{"compound": "aqueous conversion of [Cu(C3H2O4)(H2O)2]⁻ (T-shaped, singlet, ligand bound by 1 carboxyl O) to [Cu(C3H2O4)(H2O)]⁻ (T-shaped, singlet, ligand bound by 2 carboxyl O)", "system": "balanced by liquid water; ligand, in any protonation state: malonate", "method": "ωB97M-V/SMD//B3LYP-D4 with no outer waters", "remark": "not checked against measurements", "standard free energy change ΔG° at 25 °C [kJ/mol]": -11.7}
{"compound": "the aqueous conversion of [Ge(C2H3O2)(OH)3(H2O)] (trigonal bipyramidal, singlet, ligand bound by 1 carboxyl O) to [Ge(C2H3O2)(OH)3] (tetrahedral, singlet, ligand bound by 1 carboxyl O)", "system": "balanced by liquid water; ligand, in any protonation state: acetate", "method": "r2SCAN-D4/SMD//B3LYP-D4 with no outer waters", "remark": "not checked against measurements", "standard free energy change ΔG° at 25 °C [kJ/mol]": -11.4}
{"compound": "the aqueous conversion of [MoOF(OH)3]⁻ (distorted square pyramidal, doublet) to [MoOF(OH)3(H2O)]⁻ (octahedral, doublet)", "system": "balanced by liquid water", "method": "r2SCAN-D4/SMD//B3LYP-D4 with no outer waters", "remark": "not checked against measurements", "standard free energy change ΔG° at 25 °C [kJ/mol]": 15.8}
{"compound": "aqueous conversion of [Mn(C6H4N3)(H2O)5]⁺ (octahedral, sextet, ligand bound by 1 ring N) to [Mn(C6H4N3)(H2O)4]⁺ (trigonal bipyramidal, sextet, ligand bound by 1 ring N)", "system": "balanced by liquid water; ligand, in any protonation state: benzotriazole", "method": "r2SCAN-D4/SMD//B3LYP-D4 with no outer waters", "remark": "not checked against measurements; a structure keeps a stray imaginary mode", "standard free energy change ΔG° at 25 °C [kJ/mol]": 14.7}
{"compound": "aqueous conversion of [YF4(H2O)3]⁻ (distorted capped trigonal prismatic, singlet) to [YF4(H2O)2]⁻ (octahedral, singlet)", "system": "balanced by liquid water", "method": "ωB97M-V/SMD//B3LYP-D4 with no outer waters", "remark": "not checked against measurements", "standard free energy change ΔG° at 25 °C [kJ/mol]": -15.9}
{"compound": "aqueous conversion of [Zr(HPO4)(OH)2(H2O)3] (pentagonal bipyramidal, singlet, ligand bound by 2 phosphoryl O, protonated at phosphoryl O) to [Zr(H2PO4)(OH)3(H2O)2] (octahedral, singlet, ligand bound by 1 phosphoryl O, protonated at phosphoryl O ×2)", "system": "balanced by liquid water; ligand, in any protonation state: phosphate", "method": "LC-ωPBE-D3(BJ)/SMD//B3LYP-D4 with no outer waters", "remark": "not checked against measurements", "standard free energy change ΔG° at 25 °C [kJ/mol]": -2.2}
{"compound": "aqueous conversion of [Fe(NH3)(OH)(H2O)3]⁺ (trigonal bipyramidal, quintet) to [Fe(NH3)(OH)(H2O)4]⁺ (octahedral, quintet)", "system": "balanced by liquid water", "method": "ωB97M-V/SMD//B3LYP-D4 with no outer waters", "remark": "not checked against measurements", "standard free energy change ΔG° at 25 °C [kJ/mol]": 1.9}
{"compound": "aqueous conversion of [Zn(C6H4O2)(OH)(H2O)]⁻ (distorted tetrahedral, singlet, ligand bound by 2 phenolic O) to [Zn(C6H4O2)(OH)]⁻ (trigonal planar, singlet, ligand bound by 2 phenolic O)", "system": "balanced by liquid water; ligand, in any protonation state: catecholate", "method": "PBE0-D3(BJ)/SMD//B3LYP-D4 with no outer waters", "remark": "not checked against measurements", "standard free energy change ΔG° at 25 °C [kJ/mol]": 10.0}
{"compound": "the aqueous conversion of [Ce(C3H2O4)(OH)(H2O)6] (dodecahedral, doublet, ligand bound by 1 carboxyl O) to [Ce(C3H2O4)(OH)(H2O)4] (capped octahedral, doublet, ligand bound by 2 carboxyl O)", "system": "balanced by liquid water; ligand, in any protonation state: malonate", "method": "ωB97M-V/SMD//B3LYP-D4 with no outer waters", "remark": "not checked against measurements", "standard free energy change ΔG° at 25 °C [kJ/mol]": -14.1}
{"compound": "the aqueous conversion of [Zn(CH2N5)2(H2O)4] (octahedral, singlet, ligand bound by 2 ring N) to [Zn(CH2N5)2(H2O)3] (trigonal bipyramidal, singlet, ligand bound by 2 ring N)", "system": "balanced by liquid water; ligand, in any protonation state: 5-aminotetrazolate", "method": "LC-ωPBE-D3(BJ)/SMD//B3LYP-D4 with no outer waters", "remark": "not checked against measurements", "standard free energy change ΔG° at 25 °C [kJ/mol]": -10.0}
{"compound": "aqueous conversion of [Mn(HO2)2(H2O2)(OH)(H2O)2] (octahedral, quintet, ligand bound by 2 O and 1 OH, protonated at O ×3 and coordinated O) to [Mn(HO2)3(H2O)2] (square pyramidal, quintet, ligand bound by 3 O, protonated at O ×3)", "system": "balanced by liquid water; ligand, in any protonation state: peroxide", "method": "r2SCAN-D4/SMD//B3LYP-D4 with no outer waters", "remark": "not checked against measurements", "standard free energy change ΔG° at 25 °C [kJ/mol]": -11.5}
{"compound": "aqueous conversion of [TiO(C2H3O2)(OH)3(H2O)]²⁻ (distorted octahedral, singlet, ligand bound by 1 carboxyl O) to [TiO(C2H3O2)(OH)3]²⁻ (square pyramidal, singlet, ligand bound by 1 carboxyl O)", "system": "balanced by liquid water; ligand, in any protonation state: acetate", "method": "LC-ωPBE-D3(BJ)/SMD//B3LYP-D4 with no outer waters", "remark": "not checked against measurements", "standard free energy change ΔG° at 25 °C [kJ/mol]": -16.2}